compound & space group & system & method & remark & result & measured \\
\hline
ordered AlSb$_{0.25}$As$_{0.75}$ & Amm2 & - & SevenNet-l3i5 (machine-learned potential) & - & heat of formation -0.39 eV/atom & - \\
ScTaC$_{2}$ & R$\bar{3}$m & (0001) plane strained biaxially by -0.8% & GGA-PBE & - & mean density of states in a window of roughly ±0.2 eV centred on E$_{F}$ 0.145 states/eV per atom; E$_{strained}$ − E$_{unstrained}$ 2.783 meV per atom; mean in-plane stress σ$_{∥}$ (positive = tensile) -4.318 GPa & - \\
Cs$_{3}$Sr & Pm$\bar{3}$m & - & r2SCAN meta-GGA & - & mean density of states in a window of roughly ±0.2 eV centred on E$_{F}$ 1.211 states/eV per atom; average band velocity magnitude at E$_{F}$ 3.427 10⁵ m/s; Hill-averaged shear modulus G$_{H}$ 1.17 GPa; Young's modulus (Voigt–Reuss–Hill average) 3.09 GPa; C$_{11}$ 3.41 GPa; C$_{12}$ 2.66 GPa & - \\
Mo$_{3}$Fe$_{3}$N & Fd$\bar{3}$m & -3% uniaxial strain parallel to [110] & GGA-PBE & not the ground state; doubtful: the cells may be in different spin or electronic states, so their differences needn't come from the stated change & net magnetization 0.06 μB per atom & - \\
ScNbO$_{4}$ & P$\bar{4}$m2 & at p = 4 GPa & MACE-MPA-0 (machine-learned potential) & - & lowest zone-center optical phonon frequency (negative if imaginary) -114.9 cm^-1 & - \\
ordered In$_{0.5}$Ga$_{0.5}$S & P$\bar{3}$m1 & (0001) plane strained biaxially by +0.75% & PBE+D3(BJ) & doubtful & ⟨ε$_{∞}$⟩ 6.869; mean long-wavelength refractive index 2.621 & - \\
HfOF$_{2}$ & P4/mmm & at p = 3 GPa & DFT-LDA & - & calculated smallest valence-to-conduction band gap at the same k-point 3.478 eV & - \\
WCoIr & Imma & - & SevenNet-l3i5 (machine-learned potential) & - & mean atomic volume 13.8 Å^3/atom & - \\
ZrMo$_{5}$N$_{6}$ & C2/m & (001) plane strained biaxially by +1.6% & r2SCAN meta-GGA & - & a-axis length 15.22 angstrom; b 2.950 angstrom; unit-cell parameter c 5.672 angstrom; calculated density 8.539 g/cm3; ⟨d$_{NN}$⟩ 2.174 angstrom; shortest N–neighbor distance in the first coordination shell 2.150 angstrom & - \\
brookite TiO2 & Pbca & +1.5% uniaxial strain along [010] & GGA-PBE & - & a-axis length 5.147 angstrom; b 9.403 angstrom; unit-cell parameter c 5.481 angstrom; calculated density 4.000 g/cm3; ⟨d$_{NN}$⟩ 1.890 angstrom; shortest O–neighbor distance in the first coordination shell 1.869 angstrom & TiO2 (oP24, Pbca): a = 9.19 Å (on the paper's own axes); unstrained TiO2 (brookite, Pbca): density 4.11 g/cm³ (typical value for natural mineral) \\
greenockite (CdS) & - & (10$\bar{1}$0) plane strained biaxially by +2% & vdW-DF-cx & - & E$_{strained}$ − E$_{unstrained}$ 4.511 meV per atom; mean in-plane stress σ$_{∥}$ (positive = tensile) 1.428 GPa & - \\
ordered CaHf$_{0.5}$Zr$_{0.5}$O$_{3}$ & P4/mmm & - & GGA-PBE & - & calculated smallest valence-to-conduction band gap at the same k-point 3.740 eV & - \\
Nb$_{3}$W$_{3}$C$_{5}$ & Cm & - & GGA-PBE & - & shortest W–neighbor distance in the first coordination shell 2.059 angstrom; distance from tungsten to the furthest atom in its first coordination sphere 2.210 angstrom & - \\
In$_{2}$AlNSb$_{2}$ & P3m1 & - & PBE+D4 & - & mean atomic volume 26.0 Å^3/atom & - \\
TiSnO4 & Pnc2 & - & DFT-LDA & doubtful: it includes the strain energy of another functional's geometry & heat of formation -2.69 eV/atom & - \\
Na4SeSO8 & No. 22 & uniaxial strain ε = -3.6% along [100] & r2SCAN meta-GGA & doubtful & hole effective mass (harmonic mean over directions) 4.755 m0 & - \\
WTeMo$_{2}$O$_{12}$ & Cm & (001) plane strained biaxially by -1% & PET-MAD-S 1.6 (machine-learned potential) & - & mean atomic volume 13.7 Å^3/atom & - \\
ordered Ge$_{0.25}$Si$_{0.75}$ & Pmn2$_{1}$ & +1.5% biaxial strain in (001), no Poisson relaxation & GGA-PBEsol & - & electron band mass 0.26 m0 & - \\
Pt2CoNi2Al5 & C2/m & +0.8% uniaxial strain along [010] & WC & - & mean density of states in a window of roughly ±0.2 eV centred on E$_{F}$ 0.422 states/eV per atom & - \\
CsCl-type SiCo & - & - & DFT-LDA & - & net magnetization 0.08 μB per atom & - \\
Ge2HfTiO6 & Fm-3m & - & HSE06 hybrid DFT & - & calculated smallest valence-to-conduction band gap at the same k-point 2.900 eV & - \\
ZrSnPtSe$_{6}$ & R3 & (0001) plane strained biaxially by +1.6% & rev-vdW-DF2 & - & strain perpendicular to the (0001) plane -1.990 % & - \\
Zn$_{3}$InAlO$_{6}$ & R3m & - & PET-OMat-S (machine-learned potential) & - & mean atomic volume 11.9 Å^3/atom & - \\
RbInS$_{2}$ & P6$_{3}$/mmc & - & MACE-MPA-0 (machine-learned potential) & - & heat of formation -0.87 eV/atom & - \\